{"compound": "amorphous Si3N4 with 4.3 F and 4.3 NH per nm²", "system": "O atom (in C2H3O2; bonded to C, and to Si of the surface) of reacted acetic acid (split into C2H3O2 (on Si) and H (on N)), coverage 0.86 per nm²", "method": "PBEsol ΔSCF on r2SCAN+rVV10 geometries", "remark": "its lab check passed, but had no case like this; one small patch, and a learned potential made the glass; the surface is metastable, as it has a lower form; other products may be lower", "binding energy Eb of the oxygen 1s level with respect to the vacuum level of the surface without adsorbates (calibrated to one measured line) [eV]": 537.63}
{"compound": "the reaction Al(dmap)(CH3)2* → Al(CH3)2* + dmap* on Cu(111)", "system": "dmap: 1-dimethylamino-2-propoxide", "method": "harmonic transition-state theory on RPBE//rev-vdW-DF2", "remark": "DFT didn't follow the whole path", "log10 of the reverse rate constant in s⁻¹ at 300 °C, per site at unit coverages": 8.5, "log10 of the reactive sticking coefficient at 300 °C": -22.8}
{"compound": "gaseous GaCl2(dmp)", "system": "name: dichloro(3-dimethylaminopropyl)gallium", "method": "G0W0@ωB97X-D3(BJ)//ωB97X-D3(BJ)", "remark": "not checked against measurements", "electron binding energy of occupied level 20, numbered downward from the highest with degenerate levels taken together [eV]": 23.7, "electron binding energy of occupied level 21, numbered downward from the highest with degenerate levels taken together [eV]": 24.0, "electron binding energy of occupied level 22, numbered downward from the highest with degenerate levels taken together [eV]": 25.4, "electron binding energy of occupied level 23, numbered downward from the highest with degenerate levels taken together [eV]": 25.8, "electron binding energy of occupied level 24, numbered downward from the highest with degenerate levels taken together [eV]": 25.9, "electron binding energy of occupied level 25, numbered downward from the highest with degenerate levels taken together [eV]": 25.9}
{"compound": "Bi adatom on Pt(100)", "method": "DFT-PBEsol", "remark": "the same calculation in r2SCAN+rVV10 missed its lab check on barriers", "surface migration energy by the hopping mechanism, easiest direction [eV]": 1.070}
{"compound": "amorphous ternary oxide containing gallium and zinc in a mole ratio of 1 to 2", "system": "O atom (bonded to 1 Ga and 3 Zn; 3.11 Å from the defect) at an O vacancy holding one H (charge +1; as H on metal; the missing O was bonded to 1 Ga and 3 Zn; nearest metals Zn at 1.7 Å, Zn at 2.3 Å, Zn at 2.5 Å, Zn at 2.6 Å and Ga at 3.3 Å)", "method": "LAK on r2SCAN geometries", "remark": "such values missed their lab check; a learned potential made the glass; includes a lasting rearrangement of the glass", "C_Q(¹⁷O) [MHz]": 2.99}
{"compound": "trimolybdenum silicide", "space_group": "Pm-3n", "system": "Rh_Mo", "method": "PBEsol on r2SCAN geometries", "remark": "not checked against measurements", "dissolution energy of Rh with elemental bulk Rh and Mo as reference states [eV]": 0.72}
{"compound": "amorphous In-Ga-Zn oxide (In:Ga:Zn = 2:1:3)", "system": "hydroxyl's H at interstitial H (charge +1)", "method": "HSE06 on r2SCAN geometries", "remark": "such values missed their lab check, which had only other elements; a learned potential made the glass; some sites include a lasting rearrangement of the glass", "size of the quadrupole coupling C_Q of ²H (mean over the 5 sites where its O is bonded to 1 In, 1 Ga and 1 Zn) [MHz]": 0.250, "site-averaged ²H NMR quadrupolar coupling magnitude C_Q (5 sites whose oxygen is bonded to 1 indium and 2 zinc neighbours) [MHz]": 0.203, "average of abs(C_Q) for hydrogen-2 over the 5 sites where the O it is bound to is bonded to 3 Zn [MHz]": 0.230}
{"compound": "otherwise H-terminated Si(001)-2×1", "system": "gain peak (mostly the Ge-H stretch of GeH bonded to three Si) in the infrared difference spectrum (after less before, reacting groups only, field normal to the surface, 20 cm-1 line width) of the step H2O(g) → OH* + H* (at the two atoms of one dimer (bare Si and bare Ge)), 2.4 nm² per periodic cell", "method": "r2SCAN+rVV10", "remark": "not checked against measurements; the product may have lower forms", "height-matched single-line IR intensity gained per simulation cell [km/mol]": 25}
{"compound": "reaction Al(CH3)3* → Al(CH3)2* + CH3* on Al-terminated θ-CuAl2(001) precovered with 2.2 Me-amd per nm²", "system": "1.83 nm² cell, Me-amd: N,N'-dimethylacetamidinate", "method": "rev-vdW-DF2", "remark": "this method missed its lab check on clean surfaces' barriers; the layer has a lower arrangement that the search missed", "Ea from the adsorbed reactant [eV]": 0.41, "reverse activation energy relative to the separately adsorbed products [eV]": 0.65, "transition-state energy relative to the gas-phase reactant [eV]": -0.72}
{"compound": "cleavage of the Sc–O bond of the scandium silicate cluster model Sc(OH)2(H2O)-OSi(OH)3 by HF2⁻ in water", "system": "extra explicit waters: 3, etchant: 1 M, path: new group binds to the metal first", "method": "LC-ωPBE-D3(BJ)/SMD//B3LYP-D4", "remark": "this method missed its lab check; the metal has fewer neighbors than in many solids, so may react far more easily than its film; the metal may hold too few waters; ωB97M-V's barriers on metals are below measured ones; forms with a further bridge, which can be much lower, were left out", "largest free energy barrier at 25 °C measured from the reactants or any preceding minimum [kJ mol⁻¹]": 44.2, "log₁₀(k_TST/s⁻¹) per bond (25 °C, [etchant] = 1 M)": 5.1}
{"compound": "hydrogenated silicon-rich silicon nitride (SRN, a-SiN:H, H atomic fraction 13%) represented by Si52N56H16", "system": "reaction Si-Si + HCl → Si-Cl + H-Si of one molecule with one Si-Si bond, for one 2.28 Å bond taken as typical, between an attacked Si with 2 N and 2 Si nearest neighbours and a leaving Si with 2 N and 2 Si at 86°, 102° and 119° to the bond", "method": "r2SCAN on r2SCAN+rVV10 geometries", "remark": "barely checked against measurements; the glass is a bond-switching model; other bonds change too; probably about 0.2 eV too low, to judge by coupled cluster on molecules; the highest of 2 saddles; the attacked bond doesn't fully break", "ETS (vs. free gas + empty glass) [eV]": 1.74, "transition-state energy above the molecule's lowest state beside the bond [eV]": 1.14}
{"compound": "InAl3As4", "space_group": "P-43m", "system": "P on Al's site, an ordered alloy", "method": "DD-RSH-CAM", "P–As nearest-neighbour bond length for charge +2 [angstrom]": 2.37, "P dopant offset from the lattice site at q = +2 [angstrom]": 0.02, "P–As nearest-neighbour bond length for charge -1 [angstrom]": 2.36, "P dopant offset from the lattice site at q = -1 [angstrom]": 1.21, "P–As nearest-neighbour bond length for charge -2 [angstrom]": 2.35, "P dopant offset from the lattice site at q = -2 [angstrom]": 1.06}
{"compound": "(0001) face of 4H-SiC with each surface silicon capped by a single hydrogen atom", "system": "band of the skeletal bend at N bonded to two C and Hf (mixed with the skeletal bend at Hf bonded to three N and Si; torsion of CH3 bonded to N; 2 modes per cell) at the reacting site after the step Si-H* + Hf(NMe2)4 → Si-Hf(NMe2)3* + HNMe2, 1.0 nm² per periodic cell", "method": "r2SCAN+rVV10", "remark": "not checked against measurements; the product may have lower forms; less sure, as it couples to atoms that were held", "absolute IR intensity A per cell (E-field perpendicular to the surface) [km/mol]": 0.0}
{"compound": "amorphous multicomponent oxide with In, Ga and Zn cations in a mole ratio of 1:3:6", "system": "O atom (bonded to 1 Ga and 3 Zn; 3.33 Å from the defect) at interstitial H (charge -1; as a hydroxyl; nearest metals Ga at 2.5 Å, Zn at 2.7 Å, Ga at 2.8 Å, Zn at 2.9 Å and In at 2.9 Å)", "method": "DFT-r2SCAN", "remark": "not checked against measurements; a learned potential made the glass; metals trap two of the electrons, and in HSE06 such forms are almost never as stable as charge +1; includes a lasting rearrangement of the glass; without the cell's charged background, about 0.2 eV higher per unit of positive charge; with the core hole its sign may differ", "initial-state O 1s core-level shift (CLS) from the mean O binding energy in the defect-free film [eV]": -0.45, "initial-state O 1s core-level binding energy shift relative to the same atom in the defect-free structure [eV]": -0.90}
{"compound": "SiCl2(OH)2 + H2O → SiCl(OH)3 + HCl (gas-phase protonolysis)", "method": "ωB97X-D3(BJ)", "ΔrS(298 K, 1 bar) [J/(mol K)]": -8.6, "ZPE contribution to the enthalpy of reaction [kJ mol⁻¹]": -4.9}
{"compound": "cubic yttrium oxide", "space_group": "Ia-3", "system": "Zn_Y, Y sublattice position coordinated by 6 O atoms, mean separation 2.28 Å, total spin magnetization 0 μB (charge state -1), 1 μB (charge state -2)", "method": "HISS", "remark": "it has rearranged away from the named sites; one charge is never the lowest (negative U); one vibration describes it poorly; such values missed their lab check", "mean number of phonons emitted (Huang–Rhys factor) on relaxing in charge state -1 from the charge -2 geometry": 83, "effective vibrational energy ħΩ of the charge -1 state along the -1/-2 configuration coordinate [meV]": 19, "effective vibrational energy ħΩ of the charge -2 state along the -1/-2 configuration coordinate [meV]": 24}
{"compound": "Sc substituting for Hf near the a-HfO2/a-SiO2 interface", "system": "z = 0.0 Å into a-HfO2 (z = 0 at interface 2), bonding neighbors: 7 O", "method": "DFT-HSE06", "remark": "one site in one model; a metastable level; the glass itself may hold the carrier; this method missed its lab check; includes rebonding", "unrelaxed trap level (0 → -1, initial-state geometry) above the valence band top of amorphous HfO2 [eV]": 2.33, "relaxation energy after the vertical transition from charge 0 to -1 [eV]": 1.76, "ΔQ between the relaxed geometries of charge states 0 and -1 [amu^½ Å]": 5.1}
{"compound": "amorphous multicomponent oxide with In, Ga and Zn cations in a mole ratio of 10:1:1", "system": "O atom (bonded to 3 In and 1 Ga; 2.75 Å from the defect) at an O vacancy with one H 2.5 Å away (charge -1; as H on metal; the missing O was bonded to 3 In and 1 Ga; the metals nearest to the vacant site are Ga at 1.6 Å, In at 2.1 Å, In at 2.2 Å, In at 2.4 Å and In at 3.6 Å)", "method": "HSE06 on r2SCAN geometries", "remark": "such values missed their lab check; a learned potential made the glass; the structure isn't a minimum in HSE06; metals trap two of the electrons, and in HSE06 such forms are almost never as stable as charge +1", "C_Q(¹⁷O) [MHz]": 2.69}
{"compound": "hydroxylated β-Ga2O3(010) at a terminal OH coverage of 5.8 nm⁻² and a bridging OH coverage of 5.8 nm⁻²", "system": "C atom (in C4H10Ga; bonded to 3 H and C; C-C 1.54 Å) of the adsorbed product of the step O-H* + GaEt3 → O-GaEt2* + C2H6, θ = 0.73 nm⁻²", "method": "r2SCAN ΔSCF on r2SCAN+rVV10 geometries", "remark": "not checked against measurements; the product may have lower forms", "C 1s core-level shift with respect to C bound to 3 H and one C in gas-phase triethylgallium [eV]": -0.80, "initial-state part of the C 1s shift (relative to C bonded to 3 H and C in gaseous GaEt3) [eV]": 0.26, "final-state (screening) part of the C 1s shift relative to C bonded to 3 H and C in gaseous GaEt3 [eV]": -1.06}
{"compound": "HfO2(-111) (monoclinic, hydroxylated, 2.3 terminal OH + 2.3 bridging OH + 2.3 H2O per nm²)", "system": "N atom (in C6H19HfN3; bonded to 2 C and Hf, and to Hf of the surface) of reacted Hf(NMe2)4 (split into C6H19HfN3 (with H from the slab, on Hf and O) and C2H7N (with H from the slab, with no bond to the surface)), θ = 0.76 nm⁻²", "method": "r2SCAN+rVV10", "remark": "other products may be lower", "distance from N to its nearest bonded C neighbour [angstrom]": 1.46, "longest N–C bond [angstrom]": 1.47, "d_N-Hf [angstrom]": 2.21, "d(N–Hf_surf) [angstrom]": 2.38, "height h above the top non-H atom of the adsorbate-free slab [angstrom]": 0.4}
{"compound": "the reaction Ru(cod)(CO)3* → Ru(cod)(CO)2* + CO* on Ru(0001) precovered with 7.5 O per nm²", "system": "1.59 nm² cell, cod: 1,5-cyclooctadiene", "method": "rev-vdW-DF2", "remark": "this method missed its lab check on clean surfaces' barriers; the barrier may be far too high, as the path may not begin at the reactant's lowest pose", "transition-state energy relative to the gas-phase reactant [eV]": -2.52}
{"compound": "monoclinic zirconia", "space_group": "P2_1/c", "system": "Ga_Zr-V_O, charge +2, spin 1/2, on the O site with 3 Zr at a mean 2.09 Å, about C1 symmetry, nucleus: O with 3 Zr at 2.02 to 2.26 Å, 2.54 Å from the atom with the most spin", "method": "DFT-HSE06", "smallest-magnitude principal value of the ¹⁷O hyperfine tensor [MHz]": -5.02, "intermediate-magnitude principal value of the ¹⁷O hyperfine tensor [MHz]": -5.59, "¹⁷O HFC principal value Aii (greatest in magnitude) [MHz]": -44.8, "core-polarisation term of the isotropic ¹⁷O HFCC [MHz]": 11.1}
{"compound": "amorphous multicomponent oxide with In, Ga and Zn cations in a mole ratio of 5:1:6", "system": "12 non-hydroxyl O atoms (those within 4 Å of the defect) at interstitial H (charge -1; as a hydroxyl; nearest metals Zn at 2.4 Å, Zn at 2.4 Å, In at 2.6 Å, In at 2.7 Å and Ga at 3.1 Å)", "method": "DFT-r2SCAN", "remark": "not checked against measurements; a learned potential made the glass; it may ionize in a larger cell; metals trap two of the electrons, and in HSE06 such forms are almost never as stable as charge +1; without the cell's charged background, about 0.2 eV higher per unit of positive charge", "mean initial-state ΔEB(O 1s) relative to the same atoms with no defect [eV]": -0.08}
{"compound": "zircon-type ZrSiO4", "system": "V_Zr, N↑ − N↓ equivalent to 2 μB at q = +2 and 1 μB at q = +1", "method": "DD-r2SCAN", "remark": "such values missed their lab check", "lattice relaxation energy in charge state +2, starting from the relaxed structure of charge state +1 [eV]": 1.35, "mean number of phonons emitted (Huang–Rhys factor) on relaxing in charge state +2 from the charge +1 geometry": 30, "effective vibrational energy ħΩ of the charge +2 state along the +2/+1 configuration coordinate [meV]": 39, "lattice relaxation energy in charge state +1, starting from the relaxed structure of charge state +2 [eV]": 1.49, "mean number of phonons emitted (Huang–Rhys factor) on relaxing in charge state +1 from the charge +2 geometry": 30, "effective vibrational energy ħΩ of the charge +1 state along the +2/+1 configuration coordinate [meV]": 45}